compound, case, functional, remark, result
NH3* → NH2* + H* on Mo(110) precovered with 1.8 CH2CHCH2/nm², 1.12 nm² surface supercell, r2SCAN+rVV10//rev-vdW-DF2, the same calculation in rev-vdW-DF2 missed its lab check on clean surfaces' barriers; any barrier to entering the layer is left out, TS energy vs. gas-phase reactant -0.39 eV
reaction Ru(dmbd)(CO)3* → Ru(CH3C(CH)C(CH2)CH3)(CO)3* + H* on Ru(0001) precovered with 7.5 H per nm², "1.59 nm² cell, dmbd: 2,3-dimethylbutadiene", rev-vdW-DF2, this method missed its lab check on clean surfaces' barriers; DFT didn't follow the whole path, "TS energy vs. gas-phase reactant -3.03 eV; transition-state destabilisation relative to the clean surface, both energies referenced to the gas (positive = less stable) 0.46 eV"
dissociation of adsorbed N₂H₄ into 2 adsorbed NH₂ on Rh(111) at a Cl precoverage of 6.0 nm⁻², 1.01 nm² cell, optB88-vdW//rev-vdW-DF2, "the same calculation in rev-vdW-DF2 missed its lab check on clean surfaces' barriers; the barrier may be too low, as DFT didn't follow the whole path; any barrier to entering the layer is left out", TS energy vs. gas-phase reactant -1.06 eV